Task: estimate the HSE06 result for C3GaGe2NSi (Pm).
Answer: atomic volume 11.3 A^3/atom

Task: estimate the r2SCAN result for Ge2La2N2PdPt (P-4m2) (uniaxial strain ∥ [110]: +1.6%).
Answer: atomic volume 17.7 A^3/atom

Task: estimate the MACE-MPA-0 (machine-learned potential) result for Ge2Sc2Se7 (C2/m).
Answer: atomic volume 28.4 A^3/atom

Task: estimate the EAM (force field) result for CoTa6W5 (Immm).
Answer: atomic volume 16.5 A^3/atom